Calculated properties

r²SCAN predicts that HgGa$_2$GeP$_4$ in I$\bar{4}$ has a magnetization M of 0.0 μB per atom.
r²SCAN predicts that Pt6Sb in P4/mmm has a ΔE$_f$ of -0.1 eV/atom.
r²SCAN gives intermetallic TiMnPt in P2$_1$/m a V/N of 15 Å3/atom.
r2SCAN+rVV10 gives magnesium indium selenide in R$\bar{3}$m a magnetization M of 0.0 μB per atom.
r²SCAN gives intermetallic LiCa$_9$ in R$\bar{3}$m a calculated density of 1.47 g/cc, a crystal binding energy relative to isolated atoms of 1.99 eV/atom and an electronic density of states at the Fermi level N(E$_F$) of 1.301 per eV per atom.
r²SCAN gives vanadium pentoxide in P2$_1$ a calculated density of 3.26 g/cc, a decomposition energy (negative if stable) of 50 meV/atom and a crystal binding energy relative to isolated atoms of 5.79 eV/atom. As measured, V2O5 (Pmmn) has a density of 3.357 g/cm³ and a cohesive energy of 5.56 eV per atom.
r²SCAN predicts that intermetallic Pd$_2$PtCu in Cmmm has a V/N of 14 Å3/atom.
GGA-PBE gives ammonium chloride in R3m a calculated density of 1.15 g/cc and a crystal binding energy relative to isolated atoms of 3.25 eV/atom. Experiment gives NH4Cl (solid, Pm-3m) a density of 1.52 g/cm³ (298 K) and a cohesive energy of 1779.4 kJ/mol, or 3.0737 eV per atom (298 K).